First-principles data

compound	case	functional	remark	ΔE_seg(L6→L2), negative for favourable segregation [eV]
clean InN(0001)-2×2 with In adatoms	neutral As atom on N's site, 1.30 nm² cell	RPBE//r²SCAN+rVV10	r2SCAN+rVV10 missed its lab check	-0.97